DFT results

Within HISS, the (110) surface of ZrPdIn2 (space group P4/mmm) (6.8 Å film) (remark: doubtful: it includes the strain energy of another functional's geometry) is found to have a surface formation energy of 1.35 J/m².